## cubic gallium(III) phosphide, Cu atom occupying a Ga lattice site
HSE results
remark: less sure for a partly filled d or f shell; this method missed its lab check
(0/-) level relative to the valence band maximum: 0.33 eV
(0/-) level's depth below the conduction band minimum: 1.93 eV
(-/2-) level relative to the valence band maximum: 0.89 eV
(-/2-) level's depth below the conduction band minimum: 1.37 eV
expt.: GaP (F-43m): defect level above the valence band 0.5 eV (for Cu, acceptor, neutral to singly ionized (0/-), substitutional Ga site); GaP (zincblende, F-43m): defect level above the valence band 0.39 eV (for Cu, deep acceptor)

## Rh(CH2CHCH2)3 adsorbed on Rh(111) precovered with 5.1 H per nm², 1.57 nm² cell
RPBE//rev-vdW-DF2 results
remark: the same calculation in rev-vdW-DF2 missed its lab check on clean surfaces
adsorbate binding energy (negative = attractive): 0.22 eV

## perovskite-type SrTiO$_{3}$ with 1 Ca on the Ti sublattice and 1 vacancy on the O sublattice per 4 formula units, lowest-energy configuration found, zero stress, space group Cm, pseudocubic axes with a ≤ b ≤ c
DFT-LDA results
remark: the same calculation in PBEsol on the r2SCAN+rVV10 structure missed its lab check; the perovskite cell is partly reconstructed
ion-clamped dielectric constant in the a direction: 4.88
bb component of the electronic dielectric tensor: 4.83
electronic (ion-clamped) permittivity along c: 4.62

## monoclinic Hf$_{0.25}$Zr$_{0.75}$O$_{2}$, space group P21/c, doped with calcium (3.12% of cation sites) and containing 1.56% compensating oxygen vacancies, stress-free, Zr$_{24}$Hf$_{7}$CaO$_{63}$ SQS supercell, one configuration
r²SCAN+rVV10 results
mean Born effective charge on Ca atoms: 2.55 e
mean Born effective charge on Zr atoms: 5.24 e
mean Born effective charge on Hf atoms: 5.20 e
mean Born effective charge on O atoms: -2.62 e

## an adlayer of atomic O on Si-terminated hexagonal MoSi2(10-11), 1.07 nm² cell
rev-vdW-DF2 results
remark: not checked against measurements; the surface itself rearranges; may be far too high, as forms that rebuild the surface were set aside
mean reaction energy per adsorbate for forming the adlayer from O$_{2}$(g), at 23.4 nm⁻²: -3.53 eV

## low-density non-crystalline InGaZnO$_{4}$ (mass density 5.53 g/cm³), Ga atom (bonded to 4 O; 2.65 Å from the defect) at interstitial H (charge +1; as a hydroxyl; nearest metals Zn at 2.5 Å, Ga at 2.5 Å, Zn at 2.5 Å, Ga at 2.7 Å and Zn at 3.0 Å)
r²SCAN results
remark: such values missed their lab check; a learned potential made the glass; the sign means little, as η is near 1
⁷¹Ga quadrupole coupling C_Q (eQV_zz/h): 21.3 MHz
η (EFG): 0.96

## a-SiO$_{2}$ slab with 4.1 surface OH per nm², reaction O-H* + Ta(NMe2)5 → O-Ta(NMe2)4* + HNMe2 (Ta(NMe2)5 = pentakis(dimethylamido)tantalum) at a full inhibitor layer of bis(dimethylamino)dimethylsilane (bound by SiMe2(NMe2)2 + H* → SiC4H12N* + C2H7N; 2.1 per nm²), in-plane cell area 1.45 nm², pressure of the gas 10 Pa
transition-state theory on ωB97M-V//r²SCAN+rVV10 results
remark: not checked against measurements; an unconfirmed saddle; one patch of a glass that a learned potential made; the slab has a lower form; with estimated vibrations
Arrhenius activation energy of the reaction from the adsorbed state at 250 °C: 1.07 eV
log10(k/s⁻¹) from the adsorbed state at 250 °C: -0.4
decadic logarithm of the reverse reaction rate constant, k in s⁻¹, at 250 °C: 8.0
log10 of the reactive sticking coefficient at 250 °C: -12.3

## α-AlF3(01-12) at its fivefold site, top Al atom (originally bonded to 5 F) carrying 3 NMe2 (the surface has 3 F fewer), 1.92 nm² cell
r²SCAN+rVV10 results
remark: a state may be metastable
Al Bader charge: 2.53 e
summed ligand Bader charge: -2.35 e
outward atomic displacement of Al: 2.40 Å
smallest bond length linking the aluminum atom to the surface: 1.78 Å
number of surface atoms still bonded to the Al atom: 1